Simulation summary

r²SCAN with spin–orbit coupling gives ZnO [P6₃mc] (remark: The undoped crystal's own electrons and holes change the coefficient by 10 μV/K or more up to 10¹⁸ per cm³ at 900 K, and the second set's often at heavier doping and lower temperature too. Those values hang on the gap, and on giving electrons and holes the same relaxation time. r2SCAN usually makes a gap too narrow. HSE06 gives these bands a gap of 2.45 eV) a Seebeck coefficient at zero doping and 600 K with 1/τ(E) ∝ DOS(E) of -951 uV/K.
r²SCAN with spin–orbit coupling predicts that TaCrPt6 [P4/mmm] has a m_orb(Ta) for M ∥ c of -0.041 μB, an orbital moment of Ta for a-axis magnetisation of -0.030 μB and an orbital moment of Cr for a-axis magnetisation of 0.060 μB.
r²SCAN+rVV10 predicts that the interface between Zn(0001) and Ti-terminated CaTiO₃(010) (orthorhombic perovskite structure) (remark: this method failed a lab check: a work of adhesion's change between two substrates) has a contact angle of 88 degrees.
HSE06 with spin–orbit coupling predicts that electrons in LaCuOSe [P4/nmm] has a (S²σ/τ)_max at T = 600 K subject to abs(S) ≥ 100 μV/K of 22 ×10¹⁰ W/(m K² s).
r²SCAN with spin–orbit coupling predicts that Mn(NH₃)₂I₂ [C2/m] has an orbital moment of Mn with magnetisation in the [1 0 0.10] direction of 0.025 μB and a Mn orbital moment for magnetization along the b axis of 0.011 μB.
r²SCAN shifted to the HSE06 gap with spin–orbit coupling predicts that Ba3PbTe4 [Pmmm] has an optical absorption coefficient for vertical transitions at a wavelength of 589 nm of 24 per μm and a limiting efficiency of a 0.5-micrometre-thick solar cell based on the direct absorption spectrum of 23.5 %.
r²SCAN+rVV10 gives Ba2CuZn [P63/mmc] an electronic DOS g(EF) of 0.66 per eV per atom and an unrenormalised electronic heat capacity coefficient of 6.20 mJ/(mol K²).
r²SCAN with spin–orbit coupling predicts that ThPSe [P4/nmm] (remark: The undoped crystal's own electrons and holes change the coefficient by 10 μV/K or more up to 10²¹ per cm³ at 300 K, up to 10²¹ at 600 K and up to 10²¹ at 900 K, and the second set's often at heavier doping and lower temperature too. Those values hang on the overlap, and on giving electrons and holes the same relaxation time. r2SCAN can close a real gap) has an intrinsic S at room temperature of 0 uV/K, an intrinsic S at 600 K of 1 uV/K and an intrinsic S at 900 K of 3 uV/K.
r²SCAN with HSE06 band edges predicts that the S(Cl) defect in UO₂Cl₂ [Pnma] (atomic chemical potentials pinned by the products of host decomposition) has a defect formation energy ΔHD,q (q = +2, EF = EV) of 0.23 eV.
r²SCAN with HSE06 band edges gives the Ru(Hf) defect in polar orthorhombic HfO₂ [Pca2₁] a (-/2-) CTL above the VBM of 3.90 eV, a (-/2-) CTL below the CBM of 2.18 eV, a (2-/4-) CTL above the VBM of 4.68 eV and a (2-/4-) CTL below the CBM of 1.40 eV.
r²SCAN+rVV10 gives the fcc Pb(100)/hexagonal Mg₃BN₃(101̄2) interface (remark: this method failed a lab check: work of separation) a work of separation (WoS) of 0.90 J/m².
r²SCAN+rVV10 predicts that the interface between In(101) and CdF₂(110) (fluorite structure) (remark: this method failed a lab check: a work of adhesion's change between two substrates) has a contact angle of 53 degrees.
r²SCAN with spin–orbit coupling predicts that IrSbSe₄ [C2/m] (remark: The undoped crystal's own electrons and holes change the coefficient by 10 μV/K or more up to 10¹⁸ per cm³ at 600 K and up to 10¹⁹ at 900 K, and the second set's often at heavier doping and lower temperature too. Those values hang on the gap, and on giving electrons and holes the same relaxation time. r2SCAN usually makes a gap too narrow. HSE06 gives these bands a gap of 0.95 eV) has a Seebeck coefficient at zero doping and 300 K with 1/τ(E) ∝ DOS(E) of -16 uV/K.
r2SCAN predicts that MnAl₂Se₃S [P1] has a one-dimensional rms displacement of Mn atoms at 0 K of 0.051 Å, a one-dimensional rms displacement of Al atoms at 0 K of 0.053 Å, a one-dimensional rms displacement of Se atoms at 0 K of 0.045 Å and a one-dimensional rms displacement of S atoms at 0 K of 0.054 Å.
r2SCAN predicts that Sr₃CrV₂O₉ [P3̄m1] has a spin wave stiffness parameter Dsw of 551 meV Å² and an Aex of 2.6 pJ/m.
r²SCAN with spin–orbit coupling predicts that GaCrRuO₆ [P4₂nm] has a MAE per unit volume of -1.33 MJ/m³ and an anisotropy energy E_ani of -0.37 meV per magnetic atom.
r²SCAN+rVV10 predicts that BaAg₂GeSe₂S₂ [C2] has an rms displacement u_rms of S along [100] at T = 298 K of 0.108 Å, a root-mean-square displacement of sulfur atoms along b at 298 K of 0.107 Å and a 298 K rms displacement ⟨u_c²⟩^(1/2) of sulfur atoms of 0.113 Å.
r²SCAN+U gives CaCoO(AsO₄) [P2₁2₁2₁] an a-axis hole mass mh,a of 1.9 m0, a hole effective mass along c of 5.5 m0 and a b-axis hole effective mass of 11 m0.
GW (G0W0 from r²SCAN) predicts that RhSiTe [P2₁/c] has a calculated minimum direct energy gap of 1.12 eV, a calculated band gap in the presence of spin-orbit coupling of 0.85 eV and a calculated Eg^dir (with SOC) of 1.12 eV.
HSE06 with spin–orbit coupling predicts that p-type transport in NiHf₂S₄ [Cm] has a (S²σ/τ)_max at room temperature subject to abs(S) ≥ 100 μV/K of 5.8 ×10¹⁰ W/(m K² s) and a (S²σ/τ)_max at T = 600 K subject to abs(S) ≥ 100 μV/K of 23 ×10¹⁰ W/(m K² s).
GW (G0W0 from HSE06) gives Cu₂CdIn₂Se₅ [Cm] a calculated bandgap of 0.86 eV.
r²SCAN with HSE06 band edges gives Cl on O's site in Ba5V3O12F [P63/m] (site 12i at 0.09 0.35 0.58, in the growth that favours it most) (remark: further charges may be stable) a defect formation energy ΔHD,q (q = +1, EF = EV) of -1.76 eV.
r²SCAN with HSE06 band edges predicts that La on Ba's site in BaWTeO5F2 [P21/c] (in the growth that favours it most) (remark: further charges may be stable) has a defect formation energy ΔHD,q (q = +1, EF = EV) of -1.56 eV and a defect formation energy ΔHD,q (q = 0, EF = EV) of 1.71 eV.
HSE06 with spin–orbit coupling predicts that holes in YInF6 [Fm-3m] has a Seebeck coefficient α for a doping density of 1e+18/cm³ at room temperature of 824 uV/K, a Seebeck coefficient α for a doping density of 1e+19/cm³ at room temperature of 625 uV/K, a Seebeck coefficient α for a doping density of 1e+20/cm³ at room temperature of 427 uV/K and a Seebeck coefficient α for a doping density of 1e+21/cm³ at room temperature of 229 uV/K.
r2SCAN predicts that Ir-193 Mossbauer data on LaRuIrP₂ [P4/nmm] has a QS(Ir) of 0.09 mm/s, an EFG Vzz (Ir) of 0.57 ×10²¹ V/m² and a quadrupole asymmetry parameter for iridium of 0.00.
r²SCAN+rVV10 gives Ag₂SiTe₃ [Cc] a one-dimensional rms displacement of Ag atoms at 0 K of 0.057 Å, a one-dimensional rms displacement of Si atoms at 0 K of 0.053 Å and a one-dimensional rms displacement of Te atoms at 0 K of 0.044 Å.
r²SCAN+rVV10 shifted to the HSE06 gap predicts that C₃₀H₃₀N₆O₄ [P1̄] has an optical absorption coefficient for vertical transitions at a wavelength of 589 nm of 13 per μm.
r²SCAN with HSE06 band edges gives the Sb(Bi) defect in BaBiSbO₆ [P3̄1c] (atomic chemical potentials pinned by the products of host decomposition) a formation energy ΔEf with the Fermi level at the center of the bandgap of 0.03 eV.
r²SCAN with HSE06 band edges predicts that the C(O) defect in beta-TeO₃ has a (2+/0) CTL above the VBM of 2.60 eV and a (2+/0) CTL below the CBM of 0.33 eV.
r²SCAN with spin–orbit coupling gives Zr₃Fe₂Co [Cmmm] a m_orb(Fe) for M ∥ c of 0.036 μB and an orbital moment of Fe for a-axis magnetisation of 0.035 μB.
r2SCAN gives Tl₂MnTe₂ [Ibam] a magnon velocity (minimum) of 2.0 km/s.
HSE06 with spin–orbit coupling gives p-type transport in hexagonal elpasolite Cs₂NaAlF₆ [R3̄m] (remark: The holes are so heavy that they may hop rather than move in bands, which the calculation assumes) a Seebeck coefficient α for a doping density of 1e+18/cm³ at 900 K of 932 uV/K, a Seebeck coefficient α for a doping density of 1e+19/cm³ at 900 K of 734 uV/K, a Seebeck coefficient α for a doping density of 1e+20/cm³ at 900 K of 536 uV/K and a Seebeck coefficient α for a doping density of 1e+21/cm³ at 900 K of 340 uV/K.